r2SCAN on HSE06 geometries run on monoclinic HfO2 (space group P21/c), Nb on Hf's site next to a vacancy of O, charge 0, spin 1/2, on the O site with 4 Hf at a mean 2.20 Å, about C1 symmetry finished: net spin on all the Hf atoms = 0.04 electrons, net spin on all the Nb atoms = 0.76 electrons, net spin on all the O atoms = 0.20 electrons